Calculations on Ba2AuIn (P4/mmm) with r²SCAN yield an intensity reflection coefficient at 450 nm of 52 %, an intensity reflection coefficient at 550 nm of 54 %, an intensity reflection coefficient at 633 nm of 54 % and an intensity reflection coefficient at 650 nm of 55 %.